amorphous InGaZnO4 of low density (5.24 g/cm³), In atom (bonded to 5 O at 2.05 to 2.30 Å), defect-free, quenched sample 8 by HSE06 on r²SCAN geometries (remark: such values missed their lab check, which had only other elements; a learned potential made the glass) -> quadrupole coupling C_Q of ¹¹⁵In -83 MHz
low quartz (SiO2), Fe-for-Si substitution, charge -1, spin 5/2, about C2 symmetry, nucleus: Si with 4 O at 1.58 to 1.63 Å, 3.14 Å from the atom with the most spin, mean of 2 alike by DFT-HSE06 (remark: the isotropic part lacks core polarization) -> principal ²⁹Si hyperfine value (smallest in size) -4.45 MHz, principal ²⁹Si hyperfine value (middle in size) -4.73 MHz, principal ²⁹Si hyperfine value (largest in size) -6.76 MHz